optB88-vdW//rev-vdW-DF2 predicts that RuO₄* → RuO₃* + O* on Ru(0001) (remark: the same calculation in rev-vdW-DF2 missed its lab check; it probably has a faster way to split; the saddle is mainly another motion than the bond's breaking; further bonds break past the saddle) has an intrinsic activation energy of the surface step, from the adsorbed reactant of 0.14 eV and an ETS − E(gas-phase reactant) of -4.55 eV.